Simulation summary

PBE+D3(BJ) run on AuSbSSe [R3m] finished: lattice constant a = 3.782 Å, lattice constant c = 21.13 Å, density = 8.179 g/cm³, mean distance to the nearest neighbour = 2.681 Å